crystal  symmetry  case  functional  result
monoclinic Sn(NH2)2F2  C2/m, monoclinic  -  HSE06+D3  magnetization M 0.0 Bohr magnetons per atom
rhombohedral Li2BiSe2Br  R3m, rhombohedral  -  PBEsol, quasi-harmonic to first order  average linear thermal expansion coefficient at 300 K (PBEsol) 19.0 ppm/K; GGA-PBEsol mean Grüneisen coefficient at 300 K 1.06; α_V B_T (300 K, PBEsol) 1.66 MPa/K
tetragonal Cs2OsO2F4  I4/mmm, tetragonal  -  r2SCAN+rVV10  magnetization M 0.0 Bohr magnetons per atom
LuCdIn2  P4/mmm  -  r²SCAN  ρ 9.33 g/cc; signed distance to the hull of all other phases (positive above) -12 meV/atom; crystal binding energy relative to isolated atoms 2.95 eV/atom; density of states at the Fermi level 0.29 per eV per atom
L21 Ir2MnSi  -  -  GGA-PBE  ρ 14.21 g/cc; signed distance to the hull of all other phases (positive above) 160 meV/atom; crystal binding energy relative to isolated atoms 6.13 eV/atom; density of states at the Fermi level 0.38 per eV per atom
α-HfNI  -  -  r²SCAN  electron effective mass 0.46 m0
rhombohedral KInCl3  R-3, rhombohedral  -  r2SCAN+rVV10  ω_max(Γ) without LO-TO splitting 298 cm⁻¹; position of the strongest Raman peak between 120 and 400 cm⁻¹ 173 cm⁻¹; Raman scattering efficiency of the strongest peak in the 120–400 cm⁻¹ range 242.3 10⁻⁹ per cm and steradian; total Raman efficiency S_tot in the 120–400 cm⁻¹ window without LO lines 641.0 10⁻⁹ per cm and steradian; contribution of the strongest Raman mode between 120 and 400 cm⁻¹ to the total peak area above 50 cm⁻¹ (without longitudinal optical modes) 26 %
BaSnBrCl3  P21/m  -  r2SCAN+rVV10  ρ 4.36 g/cc; signed distance to the hull of all other phases (positive above) 42 meV/atom; crystal binding energy relative to isolated atoms 3.84 eV/atom
trigonal SrNiRh2O6  P-31m, trigonal  temperature: 300  Boltzmann equation in PET-OMat (on a structure that the potential relaxed and DFT didn't)  Λ_50 at 300 K (phonon BTE, MLIP) 6.4 nm
tetragonal MnCu2P2  P-4m2, tetragonal  -  r2SCAN, from the Fermi surface  mean intraband plasma frequency 3.72 eV
orthorhombic LiAgF4  Pbam, orthorhombic  -  r²SCAN  volume per atom 12 Å^3/atom
tetragonal Cu4UO5  I4/m, tetragonal  -  r2SCAN+U  calculated electronic band gap 0.0 eV
CaIn2S4  P-3m1  gap: own, wavelength: 589, thickness: 500  r2SCAN with independent particles and LDA's gap, where absorption reaches 1 per μm  E(α = 1 μm⁻¹) 1.39 eV
tetragonal NdZnSbO  P4/nmm, tetragonal  -  self-consistent phonons (a learned potential corrected by r2SCAN, on DFT's structure as the potential relaxed it when warm)  F_vib(300 K, SCPH, r2SCAN-corrected MLIP) -24.5 meV/atom; anharmonicity measure σ at 300 K from SCPH with an r2SCAN-corrected potential 0.25; SCPH anharmonicity σ at T = 300 K excluding zero-point fluctuations (interatomic potential corrected to the r2SCAN level) 0.25
AlCl3F6  R-3  -  HSE  magnetization M 0.0 Bohr magnetons per atom
tetragonal IrBe2B2  P4/nmm, tetragonal  -  time-dependent LDA  position of the main maximum of −Im(1/ε) in TD-DFT 23.2 eV